First-principles data

formula; symmetry; system; theory; remark; result; lab value
hcp Co; P63/mmc; (0001) surface, 9.9 Å film; SevenNet-l3i5 (machine-learned potential); -; γ_surf 1.92 J/m^2; Co (β (HCP), P63/mmc): mean surface energy = 2.1 J/m²
SnSi4; C2/m; -; MACE-MPA-0 (machine-learned potential); -; formation enthalpy 0.08 eV atom⁻¹; -
Al2 Cu1; Cmcm; mercury at the aluminum position (next to 8 Al and 4 Cu), 1 of 24 replaced; DFT-PBEsol; -; "lattice constant a 3.795 Å; lattice parameter b 11.69 Å; lattice parameter c 3.890 Å; average nearest-neighbor distance at the 12-coordinate dopant site 2.799 Å; volumetric strain based on volume per atom 1.062 %"; -
hexagonal GaTe; P63/mmc; sheet, 3 layers; r²SCAN+D3(BJ); -; valence band maximum below the vacuum level 4.92 eV; GaTe (C2/m): ionisation energy = 4.95 eV
Cl6 Cs1 Mg2 Rb1; P-6m2; -; PBE+D3(BJ); -; formation enthalpy -2.09 eV atom⁻¹; -
SrF2 (strontium fluoride); -; (110)-cut slab, ~8 Å thick, outermost Sr replaced by Ba; HSE06@PBE; -; theoretical lowest direct bandgap 7.296 eV; -
Cd3SSeTe; Imm2; neutral Te-on-S antisite, 30-atom cell, from the pure elements; DFT (LDA); doubtful: it includes the strain energy of another functional's geometry; E_f 0.17 eV; -
Ge1 N4 Si1 Sn1; Cc; gallium at the tin position, 1 of 4 replaced; PET-OMat-S+D3(BJ) (machine-learned potential); -; substitution energy -0.76 eV; -
Ga4 Pt1; Ccce; (110) surface, film thickness 7.6 Å; DFT-r2SCAN; -; work function 4.31 eV; -
NaCuO2 (sodium cuprate(III)); C2/m; (100) surface, film thickness 5.7 Å; PBEsol+U; doubtful: it includes the strain energy of another functional's geometry; γ_surf 0.27 J/m^2; -
hafnon (hafnium orthosilicate); -; neutral antisite silicon on the hafnium sublattice, periodic cell with 36 atoms; DFT-PBE; -; "average outward breathing displacement of the defect's nearest neighbours -0.002 Å; largest atomic shift in the host crystal 0.341 Å"; -
Al2 In1; P-3m1; -; PBE+D3(BJ); doubtful: it includes the strain energy of another functional's geometry; formation enthalpy 0.17 eV atom⁻¹; -